Computed values

We ran hybrid DFT (HSE06) on Y₄NiMn₃O₁₂ (P1̄) and found that its calculated minimum vertical gap between the valence and conduction bands is 1.64 eV. When Cs2NaAsBr6 (Fm-3m) is calculated with r2SCAN+rVV10, the formation energy from the elements is -1.41 eV per atom. We ran r2SCAN, with independent particles on CaPd₃O₄ (Pm3̄n) and found that its imaginary refractive index k of the film at 193 nm is 1.34 and its film n at 193 nm is 1.85. When Y6Ga2Al (Immm) is calculated with DFT (r2SCAN), the mean atomic volume is 27.2 A^3/atom. We ran DFT (r2SCAN) on Ag₅Al₆ (C2/m) and found that its shear modulus is 41 GPa and its Young modulus is 108 GPa. When As₂Te₂S (R3̄m) is calculated with HSE06+D3, the formation energy from the elements is -0.04 eV per atom. When PrCu₂Sn₂ (P4/nmm) is calculated with DFT (r2SCAN), the mean atomic volume is 21.1 A^3/atom. We ran r2SCAN+rVV10 on MgCdGe₂P₄ (I4̄) and found that its lattice thermal conductivity κ_a at 300 K from r2SCAN BTE calculations is 13.88 W/mK, its component of the lattice thermal conductivity tensor along b at 300 K (DFT-r2SCAN, BTE) is 13.88 W/mK, its lattice thermal conductivity along [001] at 300 K obtained by solving the BTE with r2SCAN force constants is 12.81 W/mK, its κ-weighted median phonon MFP (r2SCAN, BTE, 300 K) is 286.7 nm, its directionally averaged lattice thermal conductivity κ_l at 300 K for a monoisotopic composition (Peierls–Boltzmann equation, r2SCAN) is 14.18 W/mK and its four-phonon contribution to the total scattering rate of heat-carrying phonons at 300 K (BTE, r2SCAN) is 9.0 %.